Calculated properties

Formula	Symmetry	Case	Method	Result
AgHg2BS4	Pmn2_1	-	Boltzmann equation in r2SCAN	mean width of the phonons, as a share of their frequency, at 300 K by the Boltzmann equation in r2SCAN 9.90 %
KCu2TaSe4	Ama2	-	Boltzmann equation in r2SCAN	mean width of the phonons, as a share of their frequency, at 300 K by the Boltzmann equation in r2SCAN 13.75 %
Ag2SnSe2S	Cmc2_1	-	Boltzmann equation in r2SCAN+rVV10	mean width of the phonons, as a share of their frequency, at 300 K by the Boltzmann equation in r2SCAN 12.60 %
lithium oxychloride (Li3OCl)	Pm-3m	-	Boltzmann equation in r2SCAN	mean width of the phonons, as a share of their frequency, at 300 K by the Boltzmann equation in r2SCAN 10.57 %
CsK(BH4)2	R-3m	-	Boltzmann equation in r2SCAN	mean width of the phonons, as a share of their frequency, at 300 K by the Boltzmann equation in r2SCAN 33.40 %
AgHg2AlSe4	I-42m	-	Boltzmann equation in r2SCAN+rVV10	mean width of the phonons, as a share of their frequency, at 300 K by the Boltzmann equation in r2SCAN 13.10 %
BiIn3Te2	P-3m1	temperature: 300, grain: 20	Boltzmann equation in r2SCAN+rVV10	mean width of the phonons, as a share of their frequency, at 300 K by the Boltzmann equation in r2SCAN 3.50 %
zinc-blende mercuric telluride	-	temperature: 300	Boltzmann equation in r2SCAN	mean width of the phonons, as a share of their frequency, at 300 K by the Boltzmann equation in r2SCAN 8.20 %
spinel ZnFe2O4	Fd-3m	temperature: 300	Boltzmann equation in r2SCAN	mean width of the phonons, as a share of their frequency, at 300 K by the Boltzmann equation in r2SCAN 2.92 %; share of the lattice thermal conductivity that is tunnelling between modes at 300 K by the Boltzmann equation in r2SCAN 3.73 %
Cd4Al6O12S	I-43m	-	Boltzmann equation in r2SCAN	mean width of the phonons, as a share of their frequency, at 300 K by the Boltzmann equation in r2SCAN 1.20 %
LaCoN3	P4bm	temperature: 300	Boltzmann equation in r2SCAN	mean width of the phonons, as a share of their frequency, at 300 K by the Boltzmann equation in r2SCAN 4.25 %; share of the lattice thermal conductivity that is tunnelling between modes at 300 K by the Boltzmann equation in r2SCAN 17.87 %
Cs2Sr(CO3)2	R-3m	-	Boltzmann equation in r2SCAN	mean width of the phonons, as a share of their frequency, at 300 K by the Boltzmann equation in r2SCAN 14.80 %
stannite-type Cu2ZnGeTe4	-	temperature: 300	Boltzmann equation in r2SCAN+rVV10	mean width of the phonons, as a share of their frequency, at 300 K by the Boltzmann equation in r2SCAN 1.11 %; share of the lattice thermal conductivity that is tunnelling between modes at 300 K by the Boltzmann equation in r2SCAN 0.91 %
CsCu3TiSe4	P2_1/m	-	Boltzmann equation in r2SCAN	mean width of the phonons, as a share of their frequency, at 300 K by the Boltzmann equation in r2SCAN 9.00 %
LiNbO3-type FeInO3	R3c	temperature: 300	Boltzmann equation in r2SCAN	mean width of the phonons, as a share of their frequency, at 300 K by the Boltzmann equation in r2SCAN 2.11 %; share of the lattice thermal conductivity that is tunnelling between modes at 300 K by the Boltzmann equation in r2SCAN 3.54 %
YInS3	P2_1/m	-	Boltzmann equation in r2SCAN+rVV10	mean width of the phonons, as a share of their frequency, at 300 K by the Boltzmann equation in r2SCAN 4.66 %
LiHfON	P4/mmm	-	Boltzmann equation in r2SCAN	mean width of the phonons, as a share of their frequency, at 300 K by the Boltzmann equation in r2SCAN 8.41 %